Computed values

RuTi<sub>2</sub>Si<sub>2</sub> (Immm)
functional: HSE06 hybrid DFT
softest optical mode frequency at q = 0 (negative if unstable): 150.1 cm-1

ZrTiWSi6 (P2)
functional: r2SCAN meta-GGA
formation energy from the elements: -0.42 eV atom⁻¹

Al<sub>2</sub>Ga<sub>2</sub>PSb<sub>3</sub> (R3m)
functional: HSE06 hybrid DFT
average volume per atom: 26.9 A^3/atom

VTiGeSi<sub>3</sub> (C2)
functional: DFT (PBEsol)
computed energy band gap: 0.00 eV

Ta<sub>2</sub>Nb<sub>2</sub>CN<sub>3</sub> (Pm)
functional: PBEsol+DMFT
max. long-lived d moment (PM state): 0.085 μ_B
max. d-shell μ<sub>inst</sub>: 1.605 μ_B
QP mass enhancement: 1.043

Si<sub>2</sub>N<sub>2</sub>O (Cmc2<sub>1</sub>), (010) plane strained biaxially by -4.5%, remaining dimensions unchanged
functional: r2SCAN meta-GGA
mean nearest-neighbor separation: 1.642 Å
shortest bond length from Si to its first coordination sphere: 1.609 Å
d<sub>max</sub> from Si to its first coordination shell: 1.709 Å

Ga<sub>2</sub>MgTeSe<sub>3</sub> (P1)
functional: rev-vdW-DF2
remark: doubtful: it includes the strain energy of another functional's geometry
enthalpy of mixing ΔH<sub>mix</sub> from the I-4 end members MgGa<sub>2</sub>Te<sub>4</sub> and MgGa<sub>2</sub>Se<sub>4</sub>: 8.634 meV per atom

Au<sub>2</sub>Ta (P6/mmm)
functional: PET-OMAD-S (machine-learned potential)
softest optical mode frequency at q = 0 (negative if unstable): 44.64 cm-1